First-principles data

Formula  Symmetry  Functional  Raman shift of the strongest line [1/cm]  Area percentage of the strongest Raman peak  Differential Raman cross section per unit volume of the strongest line [×10⁻⁹ per cm per sr]  Total Raman efficiency S_tot [×10⁻⁹ per cm per sr]  Orientationally averaged clamped-ion permittivity
monoclinic Ba2SiSe4  P2_1/m  r2SCAN+rVV10 and r2SCAN  230  39  790  2000  5.18